{"formula": "YMn2Al2C", "sg": "P4/mmm", "xc": "DFT-r2SCAN", "formation energy [eV/atom]": -0.29}
{"formula": "Zr3Co3Zn", "sg": "Cmcm", "xc": "DFT-r2SCAN", "mean Bader charge (Zr) [e]": 1.37, "mean Bader charge (Co) [e]": -1.25, "mean Bader charge (Zn) [e]": -0.34}
{"formula": "PdGaSb", "sg": "P42/mmc", "xc": "DFT-r2SCAN", "plasma frequency [eV]": 6.04, "rms Fermi velocity [×10⁵ m/s]": 8.88, "resistivity times mean free path [×10⁻¹⁶ Ω m²]": 12.6, "lowest plasma frequency [eV]": 5.44, "highest plasma frequency [eV]": 6.31, "resistivity times mean free path along best axis [×10⁻¹⁶ Ω m²]": 11.7}
{"formula": "Sr2MgZn4Ge3", "sg": "P-4m2", "xc": "DFT-r2SCAN", "colour CIELAB (L*)": 77, "colour CIELAB (a*)": 1, "colour CIELAB (b*)": -1, "colour CIELAB (C*)": 1}